{"formula": "triclinic C₁₁H₁₅CuCl₂N₂O₂", "sg": "P1", "case": "under 1 GPa pressure", "xc": "rVV10", "remark": "doubtful: the cell isn't fully relaxed", "hole mass (harmonic mean over directions) [m_e]": 3.283}
{"formula": "triclinic C₁₀H₆F₂AuI₄N₂", "sg": "P-1", "xc": "DFT (r2SCAN)", "remark": "doubtful: it includes the strain energy of another functional's geometry", "energy of formation [eV/atom]": -0.1}
{"formula": "tetragonal FeCu₃ intermetallic", "sg": "I4/mmm", "case": "keeping the FeIr₃ lattice", "xc": "hybrid DFT (HSE06)", "density of states within about 0.2 eV of the Fermi level [states/eV per atom]": 0.228, "spin polarisation near the Fermi level [%]": 7.87, "largest spin moment on one atom [μB]": 3.564}
{"formula": "tetragonal iron iridium palladium germanide Fe₄IrPdGe₂", "sg": "P-4m2", "xc": "hybrid DFT (HSE06)", "remark": "doubtful: it relaxed to a cell whose proportions differ from the given one's by over 8%", "net moment [μB/atom]": 1.5}
{"formula": "cubic calcium aluminum tantalum oxide Ca₂AlTaO₆", "sg": "Fm-3m", "case": "keeping the Sr₂AlTaO₆ lattice", "xc": "DD-r2SCANH", "calculated band gap [eV]": 6.0}
{"formula": "Pb4SnSe3Te2", "sg": "I4mm", "case": "-2% biaxial strain in the (001) plane", "xc": "DFT (r2SCAN)", "volume [Å³/atom]": 31}
{"formula": "triclinic C₂₈H₂₄N₂O₄S₄", "sg": "P-1", "xc": "r2SCAN+D3(BJ)", "longest distance from H to its first shell of neighbours [Å]": 1.095}
{"formula": "CdIn3Ir4Rh4Al4", "sg": "P-43m", "xc": "DFT (r2SCAN)", "density of states within about 0.4 eV of the Fermi level [states/eV per atom]": 0.323}
{"formula": "trigonal TiMoS₂Se₂", "sg": "P3m1", "case": "[11-20] axis strained uniaxially by +1.5%", "xc": "r2SCAN+D3(BJ)", "density of states within about 0.2 eV of the Fermi level [states/eV per atom]": 0.260, "energy relative to the unstrained cell [meV/atom]": 2.131, "uniaxial stress, positive in tension [GPa]": 2.231}
{"formula": "monoclinic Cs₂Tl₃I₂Br₃", "sg": "C2/m", "xc": "LAK", "hole mass (harmonic mean over directions) [m_e]": 0.960}
{"formula": "cubic trisilver phosphide (Ag₃P)", "sg": "Pm-3m", "xc": "DFT (PBEsol)", "lowest optical phonon at the zone centre (negative if imaginary) [cm⁻¹]": -68.93, "birefringence (extraordinary less ordinary index)": 0.000}
{"formula": "wurtz-kesterite Ag₂ZnSiS₄", "case": "[010] axis strained uniaxially by +3%", "xc": "hybrid DFT (HSE06)", "longest distance from Si to its first shell of neighbours [Å]": 2.143, "mean transverse strain [%]": -0.975}
{"formula": "magnesium metagermanate ilmenite", "case": "[1-100] axis strained uniaxially by -0.5%", "xc": "optPBE-vdW", "mean electron mass [m_e]": 0.34}
{"formula": "tetragonal lanthanum tin selenide La₄SnSe₃", "sg": "I4/mmm", "case": "[110] axis strained uniaxially by -1.5%", "xc": "PET-OMat-S (machine-learned potential)", "energy relative to the unstrained cell [meV/atom]": 1.259, "uniaxial stress, positive in tension [GPa]": -0.887}
{"formula": "rhombohedral Si₉C₇", "sg": "R3m", "xc": "BEEF-vdW", "remark": "doubtful", "density of states within about 0.4 eV of the Fermi level [states/eV per atom]": 0.231}
{"formula": "orthorhombic MnRhNi₆ intermetallic", "sg": "Fmmm", "xc": "MACE-MPA-0 (machine-learned potential)", "energy of formation [eV/atom]": 0.0}
{"formula": "cubic lead titanium niobium oxide PbTi₂NbO₆", "sg": "Fm-3m", "case": "under 8 GPa pressure", "xc": "SCAN", "remark": "doubtful: a missing or small moment may come from starting with too little spin, or none", "net moment [μB/atom]": 0.0}
{"formula": "tetragonal Pt₅Ni intermetallic", "sg": "P4/mmm", "case": "AFM, alternating (001) planes", "xc": "HISS", "remark": "doubtful", "net moment [μB/atom]": 0.4}
{"formula": "monoclinic PtAg₂Sn₄ intermetallic", "sg": "C2/m", "xc": "r2SCAN+SOC", "density of states within about 0.2 eV of the Fermi level [states/eV per atom]": 0.291}
{"formula": "Eu3HgSTe3", "sg": "R3m", "case": "+3% biaxial strain in the (11-20) plane", "xc": "DFT (PBEsol)", "volume [Å³/atom]": 30}
{"formula": "cubic HfPdCuIn intermetallic", "sg": "F-43m", "xc": "DFT (PBEsol)", "bulk modulus [GPa]": 152}
{"formula": "trigonal W₂ZrS₅Te", "sg": "P3m1", "xc": "GFN1-xTB (tight binding)", "remark": "doubtful: it relaxed to a cell whose proportions differ from the given one's by over 8%", "shear modulus (Hill average) [GPa]": 30.44, "Young's modulus (Hill average) [GPa]": 78.48, "elastic constant C11 [GPa]": 158.6, "elastic constant C12 [GPa]": 40.92, "elastic constant C13 [GPa]": 21.24}
{"formula": "orthorhombic CaLaGeSn", "sg": "Amm2", "xc": "hybrid DFT (HSE06)", "volume [Å³/atom]": 29}
{"formula": "rhombohedral Mg₄Be₃S₆Se", "sg": "R3m", "xc": "DFT (r2SCAN)", "energy of formation [eV/atom]": -1.3}
{"formula": "tetragonal copper(I) tetrathiophosphate (Cu₃PS₄)", "sg": "I-42m", "xc": "DFT (PBEsol)", "bulk modulus [GPa]": 94}
{"formula": "monoclinic Cs₄BiSbO₅", "sg": "Cm", "xc": "hybrid DFT (HSE06)", "onset of strong absorption (10 per μm) [eV]": 3.890, "reflectance at 589 nm [%]": 9.295, "refractive index at 589 nm": 1.877, "extinction coefficient at 589 nm": 0.000, "refractive index at 193 nm": 1.998, "extinction coefficient at 193 nm": 0.698}
{"formula": "rhombohedral NbTaCo₃Ir intermetallic", "sg": "R3m", "xc": "mBEEF", "remark": "doubtful: it includes the strain energy of another functional's geometry", "energy of formation [eV/atom]": -0.3}
{"formula": "rhombohedral sodium lithium copper carbide Na₂LiCu₃C₆", "sg": "R32", "xc": "DFT (PBEsol)", "energy of formation [eV/atom]": 0.4}
{"formula": "triclinic C₆H₂B₂Cl₂Te₄", "sg": "P-1", "case": "under 2 GPa pressure", "xc": "HSE06+D3", "volume [Å³/atom]": 19}
{"formula": "cubic potassium calcium lead bromide K₂CaPbBr₆", "sg": "Fm-3m", "xc": "PET-OMAD-S (machine-learned potential)", "remark": "without LO-TO splitting", "top optical phonon [cm-1]": 204}
{"formula": "monoclinic zirconium niobium carbide Zr₅NbC₅", "sg": "C2/m", "case": "[001] axis strained uniaxially by -0.75%", "xc": "r2SCAN+D3(BJ)-ATM", "volume [Å³/atom]": 14}
{"formula": "cubic W₃Pb intermetallic", "sg": "Pm-3n", "xc": "PET-OMAD-S (machine-learned potential)", "volume [Å³/atom]": 17}